Task: estimate the HSE06 hybrid DFT result for Sr on Al's site in wurtzite AlN (P63mc) (in its lowest form at each charge) (remark: not checked against measurements).
Answer: (0/-1) charge transition level above the VBM at -1.5% hydrostatic volume change 1.312 eV, (0/-1) charge transition level above the VBM at +1.5% hydrostatic volume change 1.284 eV, (0/-1) charge transition level above the VBM at -2% biaxial strain in the (001) plane 1.514 eV, (0/-1) charge transition level above the VBM at +2% biaxial strain in the (001) plane 1.061 eV, defect level E(0/-1) − Ev in the most stable orientation, uniaxially stressed along [100] to -1% strain 1.355 eV and defect level E(0/-1) − Ev in the most stable orientation, uniaxially stressed along [100] to +1% strain 1.262 eV

Task: estimate the HSE06 hybrid DFT result for tungsten at the gallium position in wurtzite gallium mononitride (P6_3mc, #186) (in its lowest form at each charge) (remark: not checked against measurements).
Answer: (+3/+2) charge transition level above the VBM at -1.5% hydrostatic volume change 1.402 eV, (+3/+2) charge transition level above the VBM at +1.5% hydrostatic volume change 1.493 eV, (+3/+2) charge transition level above the VBM at -2% biaxial strain in the (001) plane 1.301 eV, (+3/+2) charge transition level above the VBM at +2% biaxial strain in the (001) plane 1.461 eV, defect level E(+3/+2) − Ev in the most stable orientation, uniaxially stressed along [100] to -1% strain 1.375 eV and defect level E(+3/+2) − Ev in the most stable orientation, uniaxially stressed along [100] to +1% strain 1.425 eV